DFT results

| Compound | Space group | Case | Theory | Remark | Result |
|---|---|---|---|---|---|
| TaN | P$\bar{6}$m2 | Cd diffusion by exchange with a vacancy, substitutional on the Ta site, paired with V_Ta | optB86b-vdW on r2SCAN geometries | not checked against measurements; activation energies built on it missed their lab check | barrier to migration parallel to the (001) plane 3.57 eV; upper-bound activation energy for migration in three dimensions 4.22 eV; maximum saddle-point energy of the dopant-moving jumps, with the lowest dopant–vacancy pair as zero 1.53 eV |
| Ni$_2$Si | Pnma | W hopping between interstitial positions, short axis b, intermediate axis a, long axis c | optB86b-vdW on r2SCAN geometries | not checked against measurements; the whole cell distorts, so it may depend on the cell's size | energy barrier for migration parallel to [010] 1.83 eV; barrier to long-range 3D migration 2.20 eV; solution energy at the highest saddle point, relative to bulk W 5.95 eV |
| NbB$_2$ | P6/mmm | Ir hopping between interstitial positions | PBEsol on r2SCAN geometries | not checked against measurements | barrier to migration parallel to the (001) plane 4.26 eV; upper-bound activation energy for migration in three dimensions 4.50 eV; solution energy at the highest saddle point, relative to bulk Ir 10.95 eV; energy cost of the true interstitial over the most stable form, where it replaces a host atom on its site 4.10 eV; diffusion barrier between interstitial sites, excluding paths that rest on a host atom's site 0.20 eV |
| ZrC | Fm$\bar{3}$m | Na diffusion by exchange with a vacancy, substitutional on the Zr site, paired with V_Zr | PBEsol on r2SCAN geometries | not checked against measurements; activation energies built on it missed their lab check | barrier to long-range 3D migration 6.13 eV; maximum saddle-point energy of the dopant-moving jumps, with the lowest dopant–vacancy pair as zero 5.71 eV |